{"compound": "inward N diffusion at Pt(111)", "system": "4.2 at./nm² of adsorbed N (2 per simulation cell), surface-to-subsurface migration of the weakest-bound atom between its most stable sites, final depth up to 2.15 Å, others as surface spectators", "method": "RPBE + harmonic transition-state theory on rescaled rev-vdW-DF2 geometries and vibrations", "remark": "not checked against measurements; metastable, as a structure with two adatoms bonded lies lower", "log10 k (k in s⁻¹) at 200 °C": 3.2, "log10 k (k in s⁻¹) at 300 °C": 4.9, "log10 k (k in s⁻¹) at 400 °C": 6.0}